At the PET-MAD-S 1.6 (machine-learned potential) level, Ag3GeS4 in Pmn21 shows a ΔHf of -0.25 eV atom⁻¹.
At the r²SCAN level, Fe3CoPt4 in C2/m (remark: doubtful: it includes the strain energy of another functional's geometry) shows a ΔHf of -0.31 eV atom⁻¹.
At the LDA level, Ga3AlAs3Sb in R3m (remark: doubtful: it includes the strain energy of another functional's geometry) shows a ΔHf of -0.29 eV atom⁻¹.
At the RPA@r2SCAN level, Ta2In2C in R-3m shows a ΔHf of -0.38 eV atom⁻¹.
According to r²SCAN, Ge4S2SeTe in P4/mmm has a ΔHf of -0.04 eV atom⁻¹.
According to PBEsol, ZrNb2Si2C5 in P3m1 (P3m1 ordering, 30% unlike pairs) has a ΔHf of 0.04 eV atom⁻¹.
At the SCAN+rVV10 level, HfZrFe4 in P-3m1 (remark: doubtful: it includes the strain energy of another functional's geometry) shows a ΔHf of -0.26 eV atom⁻¹.
According to r²SCAN, Hg4SSe3 in Amm2 has a ΔHf of -0.22 eV atom⁻¹.
According to HSE06, Cd2SiGeO6 in R-3 (R-3 ordering, 100% unlike pairs) has a ΔHf of -1.80 eV atom⁻¹.
According to revTPSS, YScGe2O7 in C2 (remark: doubtful: it includes the strain energy of another functional's geometry) has a ΔHf of -2.62 eV atom⁻¹.
According to r²SCAN, UCuSb in P63/mmc (remark: doubtful) has a ΔHf of -0.23 eV atom⁻¹.
According to r²SCAN, Fe4Ti3Si in Im-3m has a ΔHf of -0.34 eV atom⁻¹.